DFT results

compound & symmetry & functional & result \\
\hline
Al5 Rh4 Ta1 & P4/mmm, #123 & DFT (r2SCAN) & transport spin polarization (negative if minority spins dominate) 0.00 %; minimum plasma frequency over all directions 3.48 eV; ω$_{p}$ (maximum over directions) 3.97 eV; ρ$_{0λ}$ 20.0 10⁻¹⁶ Ω m²; ρλ figure of merit along the optimum axis 17.6 10⁻¹⁶ Ω m²; resistivity × electron MFP, worst axis 27.5 10⁻¹⁶ Ω m² \\
Al4 Cu15 Sn1 & P4/mmm, #123 & DFT (r2SCAN) & transport spin polarization (negative if minority spins dominate) 0.00 %; minimum plasma frequency over all directions 6.75 eV; ω$_{p}$ (maximum over directions) 7.87 eV; ρ$_{0λ}$ 9.0 10⁻¹⁶ Ω m²; ρλ figure of merit along the optimum axis 8.4 10⁻¹⁶ Ω m²; resistivity × electron MFP, worst axis 10.6 10⁻¹⁶ Ω m² \\
Al2 Fe3 Y1 & Cmmm, #65 & DFT (r2SCAN) & transport spin polarization (negative if minority spins dominate) 82 %; minimum plasma frequency over all directions 4.08 eV; ω$_{p}$ (maximum over directions) 4.73 eV; ρ$_{0λ}$ 14.6 10⁻¹⁶ Ω m²; ρλ figure of merit along the optimum axis 12.9 10⁻¹⁶ Ω m²; resistivity × electron MFP, worst axis 17.8 10⁻¹⁶ Ω m² \\
Mn1 Ni6 Zn1 & P4/mmm, #123 & DFT (r2SCAN) & transport spin polarization (negative if minority spins dominate) 59 %; minimum plasma frequency over all directions 5.44 eV; ω$_{p}$ (maximum over directions) 5.69 eV; ρ$_{0λ}$ 9.4 10⁻¹⁶ Ω m²; ρλ figure of merit along the optimum axis 8.7 10⁻¹⁶ Ω m²; resistivity × electron MFP, worst axis 9.8 10⁻¹⁶ Ω m² \\
Nb2 Ta4 W3 & I4/mmm, #139 & DFT (r2SCAN) & transport spin polarization (negative if minority spins dominate) 0.00 %; minimum plasma frequency over all directions 5.83 eV; ω$_{p}$ (maximum over directions) 7.72 eV; ρ$_{0λ}$ 6.1 10⁻¹⁶ Ω m²; ρλ figure of merit along the optimum axis 5.1 10⁻¹⁶ Ω m²; resistivity × electron MFP, worst axis 9.9 10⁻¹⁶ Ω m² \\
Mg1 Ni1 & Pm-3m, #221 & DFT (r2SCAN) & transport spin polarization (negative if minority spins dominate) 48 %; minimum plasma frequency over all directions 6.26 eV; ω$_{p}$ (maximum over directions) 6.26 eV; ρ$_{0λ}$ 10.7 10⁻¹⁶ Ω m²; ρλ figure of merit along the optimum axis 10.7 10⁻¹⁶ Ω m²; resistivity × electron MFP, worst axis 10.7 10⁻¹⁶ Ω m² \\
Fe3 Ni8 & C2/m, #12 & DFT (r2SCAN) & transport spin polarization (negative if minority spins dominate) 82 %; minimum plasma frequency over all directions 5.68 eV; ω$_{p}$ (maximum over directions) 5.86 eV; ρ$_{0λ}$ 10.0 10⁻¹⁶ Ω m²; ρλ figure of merit along the optimum axis 9.4 10⁻¹⁶ Ω m²; resistivity × electron MFP, worst axis 10.7 10⁻¹⁶ Ω m² \\
UAl$_{4}$ (uranium tetraaluminide) & Imma, #74 & DFT (r2SCAN) & transport spin polarization (negative if minority spins dominate) 0.00 %; minimum plasma frequency over all directions 2.06 eV; ω$_{p}$ (maximum over directions) 3.04 eV; ρ$_{0λ}$ 31.6 10⁻¹⁶ Ω m²; ρλ figure of merit along the optimum axis 23.6 10⁻¹⁶ Ω m²; resistivity × electron MFP, worst axis 46.2 10⁻¹⁶ Ω m² \\
Mn3Al2Ge & P4/mmm & DFT (r2SCAN) & transport spin polarization (negative if minority spins dominate) 0.00 %; minimum plasma frequency over all directions 2.79 eV; ω$_{p}$ (maximum over directions) 3.76 eV; ρ$_{0λ}$ 16.9 10⁻¹⁶ Ω m²; ρλ figure of merit along the optimum axis 14.8 10⁻¹⁶ Ω m²; resistivity × electron MFP, worst axis 24.0 10⁻¹⁶ Ω m² \\
Al18 Mg3 Ta2 & Fd-3m, #227 & DFT (r2SCAN) & transport spin polarization (negative if minority spins dominate) 0.00 %; minimum plasma frequency over all directions 2.38 eV; ω$_{p}$ (maximum over directions) 2.38 eV; ρ$_{0λ}$ 33.1 10⁻¹⁶ Ω m²; ρλ figure of merit along the optimum axis 33.1 10⁻¹⁶ Ω m²; resistivity × electron MFP, worst axis 33.1 10⁻¹⁶ Ω m² \\
Ga2 Ge1 Rh5 & Pbam, #55 & DFT (r2SCAN) & transport spin polarization (negative if minority spins dominate) 0.00 %; minimum plasma frequency over all directions 2.09 eV; ω$_{p}$ (maximum over directions) 3.12 eV; ρ$_{0λ}$ 23.1 10⁻¹⁶ Ω m²; ρλ figure of merit along the optimum axis 16.4 10⁻¹⁶ Ω m²; resistivity × electron MFP, worst axis 33.1 10⁻¹⁶ Ω m² \\
Sc1 Si1 W1 & Pnma, #62 & DFT (r2SCAN) & transport spin polarization (negative if minority spins dominate) 0.00 %; minimum plasma frequency over all directions 2.47 eV; ω$_{p}$ (maximum over directions) 3.64 eV; ρ$_{0λ}$ 20.5 10⁻¹⁶ Ω m²; ρλ figure of merit along the optimum axis 14.1 10⁻¹⁶ Ω m²; resistivity × electron MFP, worst axis 34.8 10⁻¹⁶ Ω m² \\
Co2 Ga1 Zr2 & Immm, #71 & DFT (r2SCAN) & transport spin polarization (negative if minority spins dominate) 30 %; minimum plasma frequency over all directions 2.94 eV; ω$_{p}$ (maximum over directions) 4.37 eV; ρ$_{0λ}$ 13.6 10⁻¹⁶ Ω m²; ρλ figure of merit along the optimum axis 10.9 10⁻¹⁶ Ω m²; resistivity × electron MFP, worst axis 20.5 10⁻¹⁶ Ω m² \\
Cu1 Rh2 Sm2 & Immm, #71 & r2SCAN+rVV10 & transport spin polarization (negative if minority spins dominate) 0.00 %; root-mean-square Fermi speed ⟨v_F²⟩^(1/2) 4.75 10⁵ m/s; minimum plasma frequency over all directions 3.57 eV; ρ$_{0λ}$ 15.1 10⁻¹⁶ Ω m²; ρλ figure of merit along the optimum axis 11.7 10⁻¹⁶ Ω m²; resistivity × electron MFP, worst axis 20.0 10⁻¹⁶ Ω m² \\
Ni3 Sc1 & Pm-3m, #221 & DFT (r2SCAN) & transport spin polarization (negative if minority spins dominate) -9 %; minimum plasma frequency over all directions 4.06 eV; ω$_{p}$ (maximum over directions) 4.06 eV; ρ$_{0λ}$ 12.6 10⁻¹⁶ Ω m²; ρλ figure of merit along the optimum axis 12.6 10⁻¹⁶ Ω m²; resistivity × electron MFP, worst axis 12.6 10⁻¹⁶ Ω m² \\
Cu5 Rh3 & R-3m, #166 & DFT (r2SCAN) & transport spin polarization (negative if minority spins dominate) 2 %; minimum plasma frequency over all directions 4.82 eV; ω$_{p}$ (maximum over directions) 5.39 eV; ρ$_{0λ}$ 7.9 10⁻¹⁶ Ω m²; ρλ figure of merit along the optimum axis 7.7 10⁻¹⁶ Ω m²; resistivity × electron MFP, worst axis 8.2 10⁻¹⁶ Ω m² \\
Fe3Ir13 & Im-3m & DFT (r2SCAN) & transport spin polarization (negative if minority spins dominate) 3 %; minimum plasma frequency over all directions 4.54 eV; ω$_{p}$ (maximum over directions) 4.54 eV; ρ$_{0λ}$ 10.2 10⁻¹⁶ Ω m²; ρλ figure of merit along the optimum axis 10.2 10⁻¹⁶ Ω m²; resistivity × electron MFP, worst axis 10.2 10⁻¹⁶ Ω m² \\
Al1 Rh1 Ta1 & Pnma, #62 & DFT (r2SCAN) & transport spin polarization (negative if minority spins dominate) 0.00 %; minimum plasma frequency over all directions 2.74 eV; ω$_{p}$ (maximum over directions) 3.06 eV; ρ$_{0λ}$ 17.7 10⁻¹⁶ Ω m²; ρλ figure of merit along the optimum axis 15.5 10⁻¹⁶ Ω m²; resistivity × electron MFP, worst axis 20.5 10⁻¹⁶ Ω m² \\
Cu1 Y1 & Pm-3m, #221 & DFT (r2SCAN) & transport spin polarization (negative if minority spins dominate) 0.00 %; minimum plasma frequency over all directions 5.36 eV; ω$_{p}$ (maximum over directions) 5.36 eV; ρ$_{0λ}$ 11.3 10⁻¹⁶ Ω m²; ρλ figure of merit along the optimum axis 11.3 10⁻¹⁶ Ω m²; resistivity × electron MFP, worst axis 11.3 10⁻¹⁶ Ω m² \\
Al8 Mn4 Nd1 & I4/mmm, #139 & DFT (r2SCAN) & transport spin polarization (negative if minority spins dominate) 0.00 %; minimum plasma frequency over all directions 2.31 eV; ω$_{p}$ (maximum over directions) 2.84 eV; ρ$_{0λ}$ 28.7 10⁻¹⁶ Ω m²; ρλ figure of merit along the optimum axis 22.1 10⁻¹⁶ Ω m²; resistivity × electron MFP, worst axis 33.6 10⁻¹⁶ Ω m² \\
Gd2MgIr2 & P4/mbm & DFT (r2SCAN) & transport spin polarization (negative if minority spins dominate) 0.00 %; minimum plasma frequency over all directions 2.14 eV; ω$_{p}$ (maximum over directions) 2.43 eV; ρ$_{0λ}$ 32.4 10⁻¹⁶ Ω m²; ρλ figure of merit along the optimum axis 29.3 10⁻¹⁶ Ω m²; resistivity × electron MFP, worst axis 41.2 10⁻¹⁶ Ω m² \\
Ni5 Si1 & Cmmm, #65 & DFT (r2SCAN) & transport spin polarization (negative if minority spins dominate) 45 %; minimum plasma frequency over all directions 4.39 eV; ω$_{p}$ (maximum over directions) 5.09 eV; ρ$_{0λ}$ 9.2 10⁻¹⁶ Ω m²; ρλ figure of merit along the optimum axis 7.7 10⁻¹⁶ Ω m²; resistivity × electron MFP, worst axis 11.8 10⁻¹⁶ Ω m² \\
LaRh6Ge3Si & P-6m2 & DFT (r2SCAN) & transport spin polarization (negative if minority spins dominate) 0.00 %; minimum plasma frequency over all directions 3.07 eV; ω$_{p}$ (maximum over directions) 3.46 eV; ρ$_{0λ}$ 21.8 10⁻¹⁶ Ω m²; ρλ figure of merit along the optimum axis 19.6 10⁻¹⁶ Ω m²; resistivity × electron MFP, worst axis 23.0 10⁻¹⁶ Ω m² \\
NiAs-type CuSn & P6$_{3}$/mmc, #194 & DFT (r2SCAN) & transport spin polarization (negative if minority spins dominate) 0.00 %; minimum plasma frequency over all directions 7.28 eV; ω$_{p}$ (maximum over directions) 8.59 eV; ρ$_{0λ}$ 9.4 10⁻¹⁶ Ω m²; ρλ figure of merit along the optimum axis 8.7 10⁻¹⁶ Ω m²; resistivity × electron MFP, worst axis 11.3 10⁻¹⁶ Ω m² \\